DFT results

When NiPdGe (P63/mmc) is calculated with PET-OMat-S (machine-learned potential), the mean atomic volume is 13.8 Å3/atom.

We ran GFN1-xTB (tight binding) on zinc-blende Si0.5Ge0.5 (+2% strain applied along the [111] axis) and found that its mean atomic volume is 23.4 Å3/atom.